Computed values

[DFT-PBEsol] PdSe (palladium monoselenide) (space group P42/mmc, no. 131), (101) surface plane, 9.5 Å film: surface energy per unit area = 0.59 J m⁻²
[DFT-HSE06] Cu2NiO3 (space group Pmmn, no. 59), (100) surface plane, 5.9 Å film (remark: not the ground state; doubtful: it includes the strain energy of another functional's geometry): surface energy per unit area = 1.09 J m⁻²
[DFT (LDA)] MgRhCuSn (space group F-43m, no. 216), (110) surface plane, 11.1 Å film (remark: doubtful: it includes the strain energy of another functional's geometry): surface energy per unit area = 1.15 J m⁻²
[PET-OMat-S+D3(BJ) (machine-learned potential)] BeHgZnTe3 (space group Imm2, no. 44), (010) surface plane, 6.4 Å film: surface energy per unit area = 0.44 J m⁻²